First-principles data

With HISS, we obtain for an O vacancy holding one H in amorphous InGaZnO4 (remark: a learned potential made the glass; not checked against measurements; in r2SCAN it would probably ionise first at some sites) a site-to-site standard deviation of the minimum single-hop barrier from metal-bound H to a hydroxyl, q = +1 of 0.32 eV and a σ(E_a,min) over sites for a single metal-to-metal H hop, q = +1 of 0.68 eV.

Calculations on interstitial hydrogen in amorphous indium gallium zinc oxide (In:Ga:Zn = 5:1:3) with HSE06 hybrid DFT (remark: a learned potential made the glass; not checked against measurements; in r2SCAN it would probably ionise first at some sites; a larger cell would probably lower r2SCAN's barrier at some sites) yield a σ(E_a,min) over sites for a single metal-to-metal H hop, q = -1 of 0.35 eV.